bare β-Ga2O3 (010) surface, Cl atom (in CH3AlCl; bonded to Al, and to Ga of the surface) of reacted AlMe2Cl (split into CH3AlCl (on Ga and O) and CH3 (on Ga)), coverage 0.73 × 10¹⁴ cm⁻² | r²SCAN+rVV10 (remark: the surface is metastable, as it has a lower form; other products may be lower) | chlorine–aluminum bond length 2.25 Å | bond length between adsorbate Cl and surface Ga 2.36 Å | vertical offset Δz from the highest non-H atom of the pre-adsorption surface 1.8 Å
amorphous gallium zinc oxide with an atomic Ga:Zn ratio of 2:1, Ga atom (bonded to 4 O; 3.50 Å from the defect) at interstitial H (charge -1; as H on metal; nearest metals Ga at 1.6 Å, Ga at 3.3 Å, Ga at 3.4 Å, Ga at 3.5 Å and Ga at 3.5 Å) | r²SCAN (remark: not checked against measurements; a learned potential made the glass; usually not the lowest form at this charge; without the cell's charged background, about 0.2 eV higher per unit of positive charge; with the core hole its sign may differ) | initial-state ΔBE(Ga 1s) vs. the Ga mean in the defect-free film -0.41 eV | Ga 1s binding energy shift in the initial-state approximation, relative to the same atom without the defect 0.09 eV